{"formula": "Al3W", "sg": "Pmm2", "xc": "rev-vdW-DF2", "DOS near E_F (about ±0.4 eV) [states/eV per atom]": 0.337}
{"formula": "BiAg5Te6", "sg": "C2/m", "xc": "r2SCAN+SOC", "DOS near E_F (about ±0.4 eV) [states/eV per atom]": 0.508}